Computed values

r²SCAN on HSE06 geometries gives a substitutional Co atom (Co<sub>Ge</sub>) in diamond-cubic Ge in Fd-3m, cubic (at the measured lattice, charge -2, spin 3/2, about Td symmetry, nucleus: Ge with 4 Ge at 2.45 to 2.46 Å, 8.01 Å from the atom with the most spin, mean of 12 alike) (remark: the isotropic part lacks core polarization) an isotropic ⁷³Ge hyperfine coupling a of -1.85 MHz and an axial ⁷³Ge hyperfine coupling b (A∥ = a + 2b) of -0.11 MHz.
PBE0-D3(BJ)/SMD//B3LYP-D4 gives Si-O bond breaking by HF<sub>2</sub>⁻(aq) in SiO<sub>2</sub> modeled as a SiF<sub>3</sub>-OSi(OH)<sub>3</sub> cluster (4 further explicit waters, etchant at 1 mol/L, associative path) (remark: this method missed its lab check) a Gibbs energy of the reactant complex relative to the separated reactants (25 °C) of 2.2 kJ/mol, a Gibbs energy of the first intermediate relative to the separated reactants (adduct, 25 °C) of -35.5 kJ/mol, a Gibbs energy of the second transition state relative to the separated reactants (Si-F forms and H transfer, 25 °C) of -7.5 kJ/mol, a Gibbs energy of the second intermediate relative to the separated reactants (adduct, 25 °C) of -26.9 kJ/mol, a Gibbs energy of the third intermediate relative to the separated reactants (adduct, 25 °C) of -40.8 kJ/mol and a Gibbs energy of the fourth transition state relative to the separated reactants (Si-O breaks, 25 °C) of -23.0 kJ/mol.
DFT (PBEsol) predicts that substitutional Ni on the Ta site at the 1/2⟨111⟩ 71° mixed dislocation in Ta in Im-3m, cubic (Burgers vector 1/2⟨111⟩, line along ⟨111⟩, glide plane (110), one defect per 8.5 Å of line) has a distance from Ni to its nearest atom (in the bulk) of 2.79 Å and a Löwdin charge of Ni (in the bulk) of 0.50 e.
DD-r²SCAN predicts that Pt on Zr's site in monoclinic ZrO2 in P21/c (net spin 0 μB at charge -2 and 1 μB at charge -3) (remark: one charge is never the lowest (negative U); the host also self-traps holes; such values missed their lab check) has a vertical emission energy if radiative (hole capture at charge -3) of 3.72 eV.